Simulation summary

According to r2SCAN with a full core hole, an O atom (neighbours Ga at 1.98 Å (which has 5 O), In at 2.08 Å (5 O), In at 2.24 Å (6 O), Zn at 2.30 Å (5 O)) in low-density a-InGaZnO4 (ρ = 5.53 g/cm³) (defect-free, quenched sample 7, 1 eV broadening, energy scale calibrated to ZnO's measured peak) (remark: such values missed their lab check; a learned potential made the glass) has an onset of the O K-edge absorption (where the cross-section reaches 0.25 Mb) of 531.70 eV, a centroid of the O K-edge absorption (over 528 to 548 eV) of 538.17 eV and a peak energy of the O K-edge absorption (the only peak) of 534.5 eV.